First-principles data

Formula & Case & Theory & Remark & Result \\
\hline
a-SiO2 with an OH site density of 4.1 sites/nm² & reaction BuSH → SBu* + H* (by S-H scission, opening one of the surface's Si-O bonds; BuSH = butanethiol), 1.45 nm² cell, gas at 10 Pa & transition-state theory on HSE06-D3(BJ)//r2SCAN+rVV10 & r2SCAN+rVV10 missed its lab check on sticking probabilities; a lower path may exist; one patch of a glass that a learned potential made; the slab has a lower form; with estimated vibrations & log10 of the first-order rate constant for reaction of the adsorbed species, in s⁻¹, at 250 °C -3.2 \\
amorphous Si3N4 with 4.3 NH2 and 4.3 NH per nm² & reaction [C2F3O2]* + MoO2Cl2 → Cl* + [C2F3O2]MoO2Cl at a full inhibitor layer of CF3COOH (bound by CF3COOH + NH2* → C2O2F3* + NH3; 3.4 per nm²), 1.16 nm² cell, gas at 10 Pa & transition-state theory on HSE06-D3(BJ)//r2SCAN+rVV10 & not checked against measurements; its edge-sharing tetrahedra may be unusually reactive; one patch of a glass that a learned potential made; the slab has a lower form; with estimated vibrations & log10 of the first-order rate constant for reaction of the adsorbed species, in s⁻¹, at 400 °C -3.0 \\